Computed values

r²SCAN+rVV10//rev-vdW-DF2 run on adsorbed SiCl4 on the Si-terminated (011) facet of IrSi (axes chosen so that b < a < c) (remark: the same calculation in rev-vdW-DF2 missed its lab check) finished: adsorption energy (negative if bound) = -0.52 eV, formation energy (against HCl(g), SiH4(g) and H2(g)) = -3.85 eV
DLPNO-CCSD(T)/CBS//B3LYP-D4 plus ωB97M-V/SMD solvation run on reaction HCl + [Ga(OH)3(NH2)]⁻ → NH3 + [GaCl(OH)3]⁻ in aqueous solution, undissociated molecules at 1 mol/L in pure water, no explicit solvent (remark: checked against only a few measurements) finished: Gibbs energy of reaction at 25 °C = -124.0 kJ/mol
r²SCAN+rVV10 run on hydroxylated (0001) surface of hexagonal La2O3 with 10.0 OH groups per nm², aniline adsorbed, 1.20 nm² cell (remark: not checked against measurements; includes a rearrangement of the surface; the slab has a lower form; the surface has many forms, and lower ones may exist) finished: molecular adsorption energy (negative if bound) = -1.12 eV
B2GP-PLYP-D3(BJ)//ωB97X-D3(BJ) run on the gas-phase ion-pair formation e⁻ + W(C6H6)(CO)2 → W(CO)2⁻ + C6H6⁺ + e⁻ (remark: not checked against measurements) finished: thermochemical threshold energy at 0 K = 11.36 eV
r²SCAN+rVV10//rev-vdW-DF2 run on the reaction CH3CH2OH* → CH2CH2OH* + H* on Rh(111) precovered with 9.9 CO per nm², 1.01 nm² cell (remark: the same calculation in rev-vdW-DF2 missed its lab check on clean surfaces' barriers; the slab's lower magnetic state isn't used) finished: activation barrier from the adsorbed reactant = 0.87 eV, reverse activation barrier from the separately adsorbed products = 0.51 eV, energy of the transition state less that on the clean surface, both relative to the gas = 0.20 eV
PW6B95-D3(BJ)//ωB97X-D3(BJ) run on gas-phase reaction TiF4 + HCOOH → Ti(HCOO)F3 + HF (remark: the same calculation in ωB97M-V missed its lab check on transition metals' reaction enthalpies) finished: reaction enthalpy at 298 K = 38.3 kJ/mol
r²SCAN+rVV10 run on one Ru atom adsorbed on Mo(110) containing 25 at.% Ru in the topmost layer (remark: not checked against measurements; the added element's arrangement is assumed) finished: hopping diffusion barrier in the easiest direction = 0.882 eV
TASK run on Si vacancy near the interface of coherently strained Si0.75Ge0.25 on a Si(001) substrate, 2.0 Å into the Si from interface 1, at a site bonded to 4 Si (remark: one site in one model; shallow levels aren't counted; a nearby site is lower; a lower state of another sort isn't counted) finished: stable charge with the Fermi level at the VBM of Si0.75Ge0.25 = 0.00 e, stable charge with the Fermi level at the CBM of Si0.75Ge0.25 = -2 e
optB88-vdW//rev-vdW-DF2 run on the reaction Ru(cymene)(tmm)* + O* → Ru(cymene)* + CH2C(CH2)CH2O* on Ru(0001) precovered with 7.5 O per nm², 1.59 nm² cell, cymene: p-cymene, tmm: trimethylenemethane (remark: the same calculation in rev-vdW-DF2 missed its lab check on clean surfaces' barriers; the clean surface's value is doubtful; only an estimate, as no saddle converged; the clean surface's cell may differ in width) finished: energy of the transition state less that on the clean surface, both relative to the gas = 0.39 eV
r²SCAN+rVV10 run on atomic H adsorbed on bare Si(111), with adatoms and rest atoms (2×2), coverage 0.65 per nm² (remark: the gap nearly closes, so it's sensitive to the cell and method; some Bader basins are ill defined) finished: net Bader charge on the adsorbate = -0.66 e
scalar-relativistic CCSD(T) run on an isolated pair of neutral Cl and Au atoms, lowest electronic state found, head-on collision, by centre-of-mass energy (remark: not checked against measurements) finished: distance of closest approach (at 1 eV) = 1.744 Å, distance of closest approach (at 3 eV) = 1.674 Å, distance of closest approach (at 10 eV) = 1.526 Å, distance of closest approach (at 30 eV) = 1.326 Å, distance of closest approach (at 100 eV) = 1.070 Å, distance of closest approach (at 300 eV) = 0.843 Å
PBEsol on rescaled r²SCAN geometries run on TaAs (tantalum arsenide) (I41md), suspended (112)-oriented film, 1.8 nm in thickness,, 16 atomic layers, unlike faces with the top one Ta-terminated (remark: functionals differ widely on its moments) finished: density of states at the Fermi level = 0.527 states/(eV atom)
HSE06-D3//r²SCAN+rVV10 run on CF3COOH adsorbed on Si0.5Ge0.5(100)-(2×1), with one H on each dimer atom, coverage 0.82 per nm², reacted: C2H2O2F3 (with H from the surface, on Si) (remark: not checked against measurements; one random arrangement of the alloy; other products may be lower) finished: reactive adsorption energy from the gas (negative if exothermic) = -1.54 eV
B2GP-PLYP-D3(BJ)//ωB97X-D3(BJ) run on gaseous Cp⁺, triplet, cation of: cyclopentadienyl radical (remark: the singlet is spin-contaminated, so the true gap is probably about twice this) finished: electronic energy of the singlet relative to the triplet = 0.35 eV
ωB97X-D3(BJ) run on gaseous NbI4⁻, triplet, anion of: niobium tetraiodide finished: zero-point energy = 0.069 eV, lowest harmonic wavenumber = 32 cm-1, highest harmonic wavenumber = 249 cm-1
PBEsol ΔSCF on HSE06 geometries run on SiO2 on (111) silicon (model 2), O atom (bonded to 1 H at 0.96 Å and 1 Si at 1.65 Å with an angle of 116°; 0.7 Å into the amorphous SiO2 from the interface) in a stack (remark: atoms' shifts narrowly missed their lab check; one small model of the interface) finished: core-level O 1s binding-energy shift (relative to the mean line inside the amorphous SiO2) = -1.12 eV, initial-state part of the O 1s shift (relative to the mean line inside the amorphous SiO2) = -0.31 eV, final-state (screening) part of the O 1s shift (relative to the mean line inside the amorphous SiO2) = -0.81 eV
r²SCAN+rVV10 run on β-Si3N4(0001) surface with 6.0 NH2 and 6.0 NH groups per nm², O atom (in O2; bonded to O, and to Si of the surface; accepting an H bond from N) of reacted O3 (split into O2 (on Si) and H2NO (with NH2 from the slab, with no bond to the surface)), coverage 0.67 per nm² (remark: other products may be lower) finished: bond length O-O = 1.39 Å, bond length O-Si (to the surface) = 1.72 Å, hydrogen-bond length from H to its acceptor (accepted from N) = 2.25 Å, height above the adsorbate-free surface's top heavy atom = -0.1 Å
transition-state theory on ωB97M(2)//PBE0-D3(BJ) run on gas-phase reaction Nb(NEt2)5 + H2O → Nb(NEt2)4(OH) + HNEt2 (remark: not checked against measurements; the barrier from the reactants' complex may be much higher) finished: log10 of the rate per molecule in s⁻¹ under 100 Pa of the co-reactant (200 °C) = 0.7, log10 of the rate per molecule in s⁻¹ under 100 Pa of the co-reactant (300 °C) = 0.9, log10 of the rate per molecule in s⁻¹ under 100 Pa of the co-reactant (400 °C) = 1.1
hybrid DFT (HSE06) run on a-HfO2/a-SiO2 stack, O atom (bonded to 2 Si at 1.63 to 1.64 Å with an angle of 132°; 6.9 Å from the defect's centre; 6.0 Å into the amorphous SiO2 from the interface) at interstitial H (charge -1; 3.0 Å into the amorphous SiO2 from the interface) in a stack (remark: one small model of the interface; includes a wider rearrangement of the stack) finished: intrinsic-atomic-orbital (IAO) charge of O (ground state) = -0.93 e
RPBE//rev-vdW-DF2 run on surface dissociation step CH3NHC* + * → CH3NC* + H* on Al/Co-terminated CoAl(110) (remark: not checked against measurements) finished: reaction energy (each species adsorbed separately) = 0.03 eV
HSE06 ΔSCF on r²SCAN+rVV10 geometries run on clean α-Al2O3(0001) slab, surface Al atom (bonded to H and 3 O; 0.3 Å above the adsorbate-free surface's top heavy atom) beside intact adsorbed trisilylamine, coverage 0.73 per nm² (remark: its lab check passed, but had no case like this; its calibration, in a metal, may not carry over; at best metastable, as a reacted form is lower) finished: core-level Al 2p3/2 binding energy (from the vacuum level of the adsorbate-free surface, calibrated to one measured line) = 78.23 eV
ωB97M-V//r²SCAN+rVV10 run on MoO2Cl2 adsorbed on bare GaN(10-10), coverage 1.01 per nm², reacted: split into MoO2Cl (on Ga and N) and Cl (on Ga), 1 Mo-Cl bond opened (remark: not checked against measurements; other products may be lower) finished: reactive adsorption energy from the gas (negative if exothermic) = -3.61 eV
LAK on r²SCAN geometries run on amorphous Ga-Zn mixed oxide with a molar Ga-to-Zn ratio of 5:1, H atom (neighbours Ga at 1.68 Å (which has 4 O), Ga at 1.86 Å (3 O); nearest O at 2.48 and 2.60 Å) at an O vacancy holding one H (charge 0; as H on metal; the missing O was bonded to 3 Ga; nearest metals Ga at 1.5 Å, Ga at 1.8 Å, Ga at 2.1 Å, Ga at 3.2 Å and Ga at 3.7 Å) (remark: a learned potential made the glass; this form is never the stable one in HSE06) finished: net s spin on the atom (in its PAW sphere) = 0.049 electrons
hybrid DFT (HSE06) run on Ru substitutional at the Mo site of freestanding single-layer 2H-MoTe2 (remark: may be a broken-symmetry spin state; such sites, shapes and spins missed their lab check) finished: net spin moment (charge -1) = 1 μB